orthorhombic AlHg₂KS₄ [I222, #23], at 1 GPa by DFT-r2SCAN => longest distance from Al to its first shell of neighbours 2.262 Å, change in volume -4.096 %
Ti5Al2 [C2/m], at 12 GPa by DFT-r2SCAN => longest distance from Al to its first shell of neighbours 2.877 Å, change in volume -8.336 %
GaAlInB2N5 [Cm], -1.6% biaxial strain in the (001) plane by DFT-r2SCAN => longest distance from Al to its first shell of neighbours 1.900 Å, strain normal to the (001) plane 1.169 %
triclinic AlPS₃Se [P1, #1] by DFT-r2SCAN => longest distance from Al to its first shell of neighbours 2.398 Å
orthorhombic Al₂GaN₃ [Immm, #71], -0.8% uniaxial strain along [010] by DFT-r2SCAN => longest distance from Al to its first shell of neighbours 2.060 Å, mean transverse strain 0.247 %
InAl3N4 [Amm2], -1.6% uniaxial strain along [100] by DFT-r2SCAN => longest distance from Al to its first shell of neighbours 1.978 Å, mean transverse strain 0.395 %
orthorhombic ordered Ga₀.₅Al₀.₅N [Pmmn, #59], at 4 GPa by DFT-r2SCAN => longest distance from Al to its first shell of neighbours 2.054 Å, change in volume -1.469 %
h-Al₂Ti by DFT-r2SCAN => longest distance from Al to its first shell of neighbours 2.884 Å
In4AlN5 [Imm2] by DFT-r2SCAN => longest distance from Al to its first shell of neighbours 1.978 Å
orthorhombic Al₂CoY [Cmcm, #63], +1.5% uniaxial strain along [100] by DFT-r2SCAN => longest distance from Al to its first shell of neighbours 2.780 Å, mean transverse strain -0.529 %
orthorhombic AlBN₂ [Pmc2₁, #26], at 4 GPa by DFT-r2SCAN => longest distance from Al to its first shell of neighbours 1.874 Å, change in volume -1.412 %
orthorhombic AlB₂N₃ [Imm2, #44], -0.5% uniaxial strain along [010] by DFT-r2SCAN => longest distance from Al to its first shell of neighbours 1.861 Å, mean transverse strain 0.100 %
orthorhombic Al₆PAs₅ [C222, #21], -1.5% biaxial strain in the (001) plane by DFT-r2SCAN => longest distance from Al to its first shell of neighbours 2.445 Å, strain normal to the (001) plane 1.411 %
orthorhombic Al₃N₂P [Imm2, #44], -1.6% biaxial strain in the (001) plane by DFT-r2SCAN => longest distance from Al to its first shell of neighbours 1.941 Å, strain normal to the (001) plane 1.734 %
monoclinic AlNaSe₂ [C2, #5], -1.2% uniaxial strain along [010] by DFT-r2SCAN => longest distance from Al to its first shell of neighbours 2.405 Å, mean transverse strain 0.187 %
orthorhombic ordered Ga₀.₅Al₀.₅BN₂ [Amm2, #38] by DFT-r2SCAN => longest distance from Al to its first shell of neighbours 1.848 Å